Task: estimate the PBEsol result for a (0001) film of TiCo3 (about 8 Å thick).
Answer: work function Φ 4.9 eV

Q: What does r²SCAN+D3(BJ)-ATM+SOC give for the (001) surface of AuBiTe (space group P213) (13.8 Å film)?
A: The work function Φ is 4.4 eV.

Task: estimate the r2SCAN result for the (001) surface of MgZrSn (space group P4/nmm) (7.8 Å film).
Answer: work function Φ 4.2 eV

Q: What does HSE12s give for the (11-20) surface of HfZrCSb (space group P-3m1) (5.1 Å film)?
A: The work function Φ is 3.9 eV.

Task: estimate the PBEsol result for the (110) face of AgAuSc (space group #107) (slab thickness = 12.4 Å).
Answer: work function Φ 4.2 eV

Task: estimate the LDA result for an isolated sheet of Pt2S2Se4Ta (space group #8) (thickness 1 layer) (remark: doubtful).
Answer: work function Φ 5.0 eV

Task: estimate the AM05 result for the (111) face of Br6Cs2W (space group #225) (slab thickness = 12.2 Å).
Answer: work function Φ 3.8 eV

Q: What does r²SCAN+D3(BJ)-ATM give for the (100) face of Cu2InLu2 (space group #127) (slab thickness = 3.6 Å)?
A: The work function Φ is 3.2 eV.

Q: What does HSE06 give for the (10-10) face of In2OTi6 (space group #164) (slab thickness = 5.1 Å)?
A: The work function Φ is 4.0 eV.

Q: What does r2SCAN give for the (001) face of Ge3Y2 (space group #71) (slab thickness = 12.5 Å)?
A: The work function Φ is 2.2 eV.

Task: estimate the PBEsol result for the (100) face of Al5Ni4Ru (space group #12) (slab thickness = 17.8 Å).
Answer: work function Φ 4.4 eV

Task: estimate the HSEsol result for the (100) face of AsLaNiRhSn (space group #129) (slab thickness = 4.3 Å).
Answer: work function Φ 4.0 eV

Q: What does SG4 give for the (001) face of AgLa2NiZn (space group #11) (slab thickness = 6.9 Å)?
A: The work function Φ is 2.8 eV.

Q: What does r²SCAN+SOC give for the (0001) face of Mo4Ta3 (space group #166) (slab thickness = 6.5 Å)?
A: The work function Φ is 3.7 eV.

Task: estimate the PBEsol result for the (100) face of AgCu9 (space group #65) (slab thickness = 3.6 Å).
Answer: work function Φ 4.8 eV

Task: estimate the HSE06 result for the (110) face of Co3Hf2Zr (space group #123) (slab thickness = 8.8 Å) (remark: doubtful).
Answer: work function Φ 4.0 eV

Q: What does PBEsol give for the (010) face of CoZr4 (space group #72) (slab thickness = 18.9 Å)?
A: The work function Φ is 3.6 eV.

Q: What does PBEsol give for the (010) face of Fe7Mn (space group #65) (slab thickness = 9.8 Å) (remark: doubtful)?
A: The work function Φ is 4.9 eV.

Q: What does PBEsol give for the (100) face of NbSc2Si2 (space group #127) (slab thickness = 13.7 Å)?
A: The work function Φ is 3.6 eV.

Q: What does HSE06 give for the (110) face of BiGaGe2 (space group #122) (slab thickness = 6.4 Å) (remark: doubtful)?
A: The work function Φ is 4.6 eV.

Q: What does SOGGA give for the (11-20) surface of Hf2CSb (space group R-3m) (5.1 Å film)?
A: The work function Φ is 4.1 eV.

Q: What does HSE06 give for the (0001) face of CoFe6 (space group #166) (slab thickness = 17.0 Å)?
A: The work function Φ is 3.4 eV.

Q: What does PBEsol give for the (11-20) face of Cu3NiSi2Sr2 (space group #156) (slab thickness = 10.2 Å)?
A: The work function Φ is 3.5 eV.

Q: What does PBEsol give for the (100) surface of Ba2SrGe6 (space group Immm) (7.0 Å film)?
A: The work function Φ is 3.3 eV.